Calculated properties

Crystal & Symmetry & Method & v_t (polycrystal) [km s⁻¹] & Debye temperature from elastic constants [K] \\
\hline
NbZrW2C4 & P-1 & MACE-MPA-0 (machine-learned potential) & 3.833 & 569.1 \\
La2Co2PbGe3Si2 & Iba2 & MACE-MPA-0 (machine-learned potential) & 2.362 & 291.6 \\